Task: estimate the ωB97M-V/SMD//B3LYP-D4 result for the second intermediate in the aqueous cleavage of the Si-Si bond of SiH2(OH)-Si(SiH3)3 (a cluster model of silicon) by F⁻ (3 further explicit waters, etchant at 1 mol/L, associative path; at this point: with the bond broken and a new group on the center).
Answer: intrinsic atomic orbital charge on the central Si 1.44 e, intrinsic atomic orbital charge on the leaving Si -0.52 e and Si-F Wiberg bond order (new bond) 0.60

Task: estimate the ωB97M-V/SMD//B3LYP-D4 result for the second intermediate in the aqueous cleavage of the Si-H bond of Si(OH)3-H by OH⁻ (3 further explicit waters, etchant at 1 mol/L, associative path; at this point: with the bond broken and a new group on the center).
Answer: intrinsic atomic orbital charge on the central Si 1.93 e and intrinsic atomic orbital charge on the leaving H -0.53 e

Q: What does ωB97M-V/SMD//B3LYP-D4 give for the second transition state for cleavage of the Si–Ge bond in the SiGe cluster model SiH(SiH₃)₂-GeH₃ by HF₂⁻ in water (3 further explicit waters, etchant at 1 mol/L, associative path; at this point: Si-Ge breaks and 2 H transfers)?
A: The intrinsic atomic orbital charge on the central Si is 0.72 e and the intrinsic atomic orbital charge on the leaving Ge is -0.15 e.

Task: estimate the ωB97M-V/SMD//B3LYP-D4 result for the fourth transition state in the aqueous cleavage of the Si-Ge bond of SiH2(GeH3)-GeH3 (a cluster model of SiGe) by F⁻ (3 further explicit waters, etchant at 1 mol/L, associative path; at this point: H transfer).
Answer: intrinsic atomic orbital charge on the central Si 0.93 e and intrinsic atomic orbital charge on the leaving Ge -0.12 e

Task: estimate the ωB97M-V/SMD//B3LYP-D4 result for the second intermediate in the aqueous cleavage of the Si-Si bond of Si(AsH2)(SiH3)(OH)-SiH3 (a cluster model of silicon with arsenic) by OH⁻ (3 further explicit waters, etchant at 1 mol/L, associative path; at this point: with the bond broken and a new group on the center).
Answer: intrinsic atomic orbital charge on the central Si 1.15 e and intrinsic atomic orbital charge on the leaving Si -0.26 e

Q: What does ωB97M-V/SMD//B3LYP-D4 give for the third intermediate in the aqueous cleavage of the Si-Sn bond of SiH2(OH)-SnH3 (a cluster model of SiGeSn) by HF2⁻ (3 further explicit waters, etchant at 1 mol/L, direct path with no adduct; at this point: with the bond broken and a new group on the center)?
A: The intrinsic atomic orbital charge on the central Si is 1.46 e and the intrinsic atomic orbital charge on the leaving Sn is -0.19 e.

Task: estimate the ωB97M-V/SMD//B3LYP-D4 result for the SiGeSn model cluster Si(OH)₃-SnH₃ at the second intermediate of its silicon–tin bond cleavage by HF in aqueous medium (3 further explicit waters, etchant at 1 mol/L, associative path; at this point: with the bond broken and a new group on the center).
Answer: intrinsic atomic orbital charge on the central Si 2.01 e, intrinsic atomic orbital charge on the leaving Sn -0.11 e and Si-F Wiberg bond order (new bond) 0.62

Q: What does ωB97M-V/SMD//B3LYP-D4 give for the third transition state in the aqueous cleavage of the Si-Si bond of Si(SiH3)2(OH)-SiH3 (a cluster model of silicon) by F⁻ (1 further explicit water, etchant at 1 mol/L, associative path; at this point: H transfer)?
A: The intrinsic atomic orbital charge on the central Si is 1.10 e and the intrinsic atomic orbital charge on the leaving Si is -0.10 e.

Q: What does ωB97M-V/SMD//B3LYP-D4 give for the intermediate in the aqueous cleavage of the Si-Si bond of SiH-Si across the dimer of a nine-atom cage cut from Si(100) and capped with H (a cluster model of silicon) by water (3 further explicit waters, in pure water, direct path with no adduct; at this point: with the bond broken and a new group on the center)?
A: The intrinsic atomic orbital charge on the central Si is 0.67 e, the intrinsic atomic orbital charge on the leaving Si is -0.39 e and the Si-O Wiberg bond order (new bond) is 0.71.

Task: estimate the ωB97M-V/SMD//B3LYP-D4 result for the second intermediate in the aqueous cleavage of the Si-Si bond of SiH2-SiH2 in the ring SiH2(SiH2)3 (a cluster model of amorphous silicon) by HF (3 further explicit waters, etchant at 1 mol/L, associative path; at this point: with the bond broken and a new group on the center).
Answer: intrinsic atomic orbital charge on the central Si 0.89 e, intrinsic atomic orbital charge on the leaving Si -0.31 e and Si-F Wiberg bond order (new bond) 0.58

Task: estimate the ωB97M-V/SMD//B3LYP-D4 result for the fourth transition state in the aqueous cleavage of the Si-Si bond of SiF-Si across the dimer of a nine-atom cage cut from Si(100) and capped with H (a cluster model of silicon) by F⁻ (3 further explicit waters, etchant at 1 mol/L, associative path; at this point: H transfer).
Answer: intrinsic atomic orbital charge on the central Si 1.19 e and intrinsic atomic orbital charge on the leaving Si -0.23 e

Task: estimate the ωB97M-V/SMD//B3LYP-D4 result for the third transition state in the aqueous cleavage of the Si-Si bond of Si(SiH3)F2-SiH3 (a cluster model of silicon) by HF (6 further explicit waters, etchant at 1 mol/L, associative path; at this point: 2 H transfers).
Answer: intrinsic atomic orbital charge on the central Si 1.66 e and intrinsic atomic orbital charge on the leaving Si -0.23 e

Task: estimate the ωB97M-V/SMD//B3LYP-D4 result for the third transition state in the aqueous cleavage of the Si-Si bond of SiH2(OH)-Si(SiH3)3 (a cluster model of silicon) by OH⁻ (3 further explicit waters, etchant at 1 mol/L, associative path; at this point: H transfer).
Answer: intrinsic atomic orbital charge on the central Si 1.35 e and intrinsic atomic orbital charge on the leaving Si -0.30 e

Q: What does ωB97M-V/SMD//B3LYP-D4 give for the second transition state in the aqueous cleavage of the Si-Si bond of Si(OH)-Si across the dimer of a nine-atom cage cut from Si(100) and capped with H (a cluster model of silicon) by OH⁻ (3 further explicit waters, etchant at 1 mol/L, direct path with no adduct; at this point: H transfer)?
A: The intrinsic atomic orbital charge on the central Si is 1.10 e and the intrinsic atomic orbital charge on the leaving Si is -0.19 e.

Q: What does ωB97M-V/SMD//B3LYP-D4 give for the fourth transition state in the aqueous cleavage of the Si-Si bond of SiHF2-SiH3 (a cluster model of silicon) by F⁻ (3 further explicit waters, etchant at 1 mol/L, associative path; at this point: 2 H transfers)?
A: The intrinsic atomic orbital charge on the central Si is 1.79 e and the intrinsic atomic orbital charge on the leaving Si is -0.22 e.

Task: estimate the ωB97M-V/SMD//B3LYP-D4 result for the third transition state in the aqueous cleavage of the Si-Si bond of SiH2(OH)-Si(SiH3)(GeH3)2 (a cluster model of SiGe) by HF2⁻ (3 further explicit waters, etchant at 1 mol/L, associative path; at this point: H transfer).
Answer: intrinsic atomic orbital charge on the central Si 1.43 e and intrinsic atomic orbital charge on the leaving Si -0.27 e